Calculations on Li4BaSr3P4 (C2/m, No. 12) with DFT (LDA) (remark: doubtful) yield a mean electron effective mass of 0.44 electron masses.
With DFT-PBEsol, we obtain for Ga5N2P3 (R3m, No. 160) a volume of 16.4 Å³ per atom.
With PET-OMAD-S+D3(BJ) (machine-learned potential), we obtain for CsRbLi2HfSe4 (P2, No. 3) a volume of 27.5 Å³ per atom.
Calculations on cubic trivanadium silicide (under uniaxial strain of -3% in the [110] direction, other dimensions fixed) with DFT-r2SCAN yield a mean distance to the nearest neighbour of 2.359 Å, a shortest distance from Si to its first shell of neighbours of 2.579 Å and a longest distance from Si to its first shell of neighbours of 2.597 Å.
With optB88-vdW, we obtain for Y3RuZn2 (P4/mmm, No. 123) a density of states within about 0.2 eV of the Fermi level of 0.857 states/eV per atom.
Calculations on CaAl2B2O7 (R32) with TASK (remark: doubtful) yield a hole mass (harmonic mean over directions) of 4.925 m_e.
With MS1, we obtain for ordered AlP0.2As0.8 (I-4m2, No. 119) (remark: doubtful) a mean electron effective mass of 0.35 electron masses.
Calculations on In5Ga2P7 (R3m, No. 160) with r2SCAN+D4 yield a calculated band gap of 1.00 eV.
Calculations on Tl2O2ClI (Pmm2, No. 25) (under biaxial strain of +2.4% in the (001) plane) with rVV10 yield a lowest optical phonon at the zone centre (negative if imaginary) of 26.49 cm⁻¹.
Calculations on NbAgIn2 (P4/mmm, No. 123) with r2SCAN+SOC yield a density of states within about 0.2 eV of the Fermi level of 0.270 states/eV per atom and a mean Fermi velocity of 5.900 10⁵ m/s.
Calculations on FeGa2Te4 (P-42m, No. 111) with PBEsol+DMFT (remark: not the ground state) yield a largest lasting moment of a d shell in the paramagnet of 3.033 μB and a largest instantaneous moment of a d shell of 3.118 μB.
Calculations on SrPbAlNbO6 (F-43m, No. 216) with DFT-HSE06 yield a volume of 11.9 Å³ per atom.
With HSE12, we obtain for LiCuSc2Te4 (I-42m, No. 121) a calculated smallest direct gap of 2.573 eV, a shear modulus (Hill average) of 8.80 GPa, a Young's modulus (Hill average) of 24.33 GPa, an elastic constant C11 of 42.38 GPa, an elastic constant C12 of 32.24 GPa and an elastic constant C13 of 30.08 GPa.
With vdW-DF-cx, we obtain for Ti2PdTe3Se3 (R3, No. 146) (remark: doubtful: it includes the strain energy of another functional's geometry) a formation energy of -0.69 eV per atom.
With DFT-r2SCAN, we obtain for InAl3N2Sb2 (R3m, No. 160) (remark: without LO-TO splitting) a highest zone-center phonon frequency of 712 cm⁻¹.
With DFT-PBEsol, we obtain for yttrium sulfide (Y2S3) (Fddd, No. 70) a lowest optical phonon at the zone centre (negative if imaginary) of 50.04 cm⁻¹, a mean electronic relative permittivity of 6.262 and a long-wavelength refractive index (mean over directions) of 2.502. In the lab, Y2S3 (P21/m) shows a refractive index of 2.61 (at 589 nm, only one index listed).
Calculations on SrYAu2Ga2 (P-3m1, No. 164) with DFT-r2SCAN yield a density of states within about 0.2 eV of the Fermi level of 0.470 states/eV per atom.
Calculations on TiSiC2 (P-4m2, No. 115) (under uniaxial strain of +2% in the [001] direction, other dimensions fixed) with evGW0@r2SCAN yield a calculated band gap of 0.93 eV.
With DFT-r2SCAN, we obtain for TiNi3Cu2 (P4/mmm, No. 123) a formation energy of -0.16 eV per atom.
Calculations on ZrPd6Pt2 (Immm, No. 71) with DFT-r2SCAN yield a volume of 15.5 Å³ per atom.
With optB86b-vdW, we obtain for Ru2Pt (I4/mmm) a density of states within about 0.2 eV of the Fermi level of 0.905 states/eV per atom, a mean Fermi velocity of 5.322 10⁵ m/s, a Drude plasma energy (mean over directions) of 7.591 eV, a Drude plasma energy (in the basal plane) of 8.330 eV, a Drude plasma energy (along c) of 5.839 eV and a resistivity times mean free path, ρλ (mean over directions) of 5.420 10⁻¹⁶ Ω m².
With DFT-PBEsol, we obtain for In4AlAs5 (Imm2) a lowest optical phonon at the zone centre (negative if imaginary) of 44.16 cm⁻¹.
Calculations on AlIn3P4 (P-43m) (-3% uniaxial strain along [111]) with DFT-PBEsol yield a volume of 23.6 Å³ per atom.
With DFT-r2SCAN, we obtain for CaTiPd2 (P4/mmm, No. 123) a resistivity at 300 K of 21.8 μΩ cm.
Calculations on CdZnSn2Sb4 (I-4, No. 82) (at p = 4.5 GPa) with DFT-HSE06 yield a volume of 30.6 Å³ per atom.
Calculations on BaPt3Si2 (P6/mmm) (on the lattice of BaPt3Ge2) with DFT-r2SCAN yield a mean distance to the nearest neighbour of 2.716 Å and a mean distance from the Si site to its 6 nearest neighbours of 2.563 Å.
Calculations on In4NP2As (Pmm2, No. 25) with PET-OMAD-S (machine-learned potential) yield an elastic Debye temperature of 277.9 K.
With MACE-MPA-0 (machine-learned potential), we obtain for K3La3S3Te2Se (Cm, No. 8) a shear modulus (Hill average) of 17.43 GPa, a Young's modulus (Hill average) of 43.51 GPa, a highest zone-centre vibration of the computed cell of 197.6 cm⁻¹, an energy of mixing from KLaSSe and KLaSTe in the R3m structure of 4.075 meV/atom, a Poisson's ratio (Hill average) of 0.248 and a longitudinal speed of sound in a polycrystal of 3.617 km/s.
Calculations on BaCuSn3 (I4mm, No. 107) (under biaxial strain of +0.5% in the (100) plane) with MACE-MPA-0 (machine-learned potential) yield a lowest optical phonon at the zone centre (negative if imaginary) of 57.19 cm⁻¹.
With HSEsol+SOC, we obtain for IrAgCuGa (F-43m) a volume of 13.8 Å³ per atom.
Calculations on W2CoNi (Pmm2) with DFT-PBEsol yield a calculated band gap of 0.00 eV.
With DFT-PBEsol, we obtain for MnFe2Si (Fm-3m) (+2.4% shear strain between [110] and [001]) a lowest optical phonon at the zone centre (negative if imaginary) of 244.7 cm⁻¹.